DFT results

crystal; symmetry; case; functional; result
monoclinic RbCsH4N2; Pm; (001)-plane biaxial strain: +3%, cell clamped out of plane; PET-MAD-S 1.6+D3(BJ) (machine-learned potential); "strain energy E_s 2.790 meV per atom; mean in-plane stress σ_∥ (positive = tensile) 0.891 GPa"
GaAl2N3; P4/nmm; +2.4% biaxial strain in the (110) plane; PET-OMat-S+D3(BJ) (machine-learned potential); "strain energy E_s 11.66 meV per atom; mean in-plane stress σ_∥ (positive = tensile) 8.446 GPa"
Y2CrN; C2/m; -; DFT (r2SCAN); net magnetization 0.77 μB/atom
tetragonal Al2NaRbSi2; P4mm; -; PET-OMat-S (machine-learned potential); "G_Hill 10.28 GPa; E_VRH 24.98 GPa; C11 59.09 GPa; C12 16.56 GPa; C13 5.16 GPa; C33 9.65 GPa"
CdB2SiO6; R-3; -; DFT (PBEsol); volume per atom 9.2 Å³/atom
monoclinic AlCu3Sr2; Cm; -; N12; heat of formation 0.01 eV atom⁻¹
gallium mononitride (GaN); -; under uniaxial strain of +2.4% in the [1-100] direction, other dimensions fixed; SOGGA11; "strain energy E_s 6.582 meV per atom; stress along the uniaxial loading direction (positive for tension) 7.895 GPa"
trigonal GaInScN3; P3m1; -; PBE0; theoretical band gap E_g 3.51 eV
tetragonal LiVZr; P4/nmm; external pressure of 2.5 GPa; DFT (r2SCAN); density of states N(E) averaged over approximately E_F ± 0.2 eV 0.829 states/eV per atom
orthorhombic WMo5Nb6; Imm2; -; DFT (PBEsol); theoretical band gap E_g 0.00 eV
trigonal ScYCs2S4; P-3m1; -; DFT (PBEsol); volume per atom 26.3 Å³/atom
orthorhombic Al2STe2; Imm2; -; hybrid DFT (HSE06); m_e* 0.35 mₑ